* Cs3La3Si2I4 in Cc, neutral point defect V_I (site 2 of 4), 24-atom host supercell: HSE06@PBE net spin moment of the cell 1 μB, largest spin moment on one atom 0.061 μB
* Ge3Si3N8 in Cc, point defect In_Ge (site 1 of 3), substitution level 1/6: DFT-r2SCAN (remark: doubtful) net spin moment of the cell 0.494 μB, largest spin moment on one atom 0.175 μB